First-principles data

Formula	Space group	Case	Method	Remark	Result
NiNb2	I4/mcm	(1 0 0) surface plane, d_slab = 6.2 Å	HSE06 hybrid DFT	doubtful: it includes the strain energy of another functional's geometry	surface energy 2.67 J/m²
Ti2ZrHfN4	R-3m	tungsten at the hafnium position, 1 out of 4	MACE-MPA-0 (machine-learned potential)	-	substitution energy 3.28 eV
palladium silicide (Pd2Si)	P31m	gallium at the palladium position (11-fold site), 1 out of 18	GGA-PBEsol	-	density of states within about 0.4 eV of the Fermi level 0.195 states/eV per atom
AlMnYS4	Imma	germanium at the aluminum position, 1 out of 4	r2SCAN meta-GGA	not the ground state; doubtful: the moment doesn't fit the electron count, so bands are partly filled on this k-mesh	net spin moment of the cell 19.32 μB; largest spin moment on one atom 4.473 μB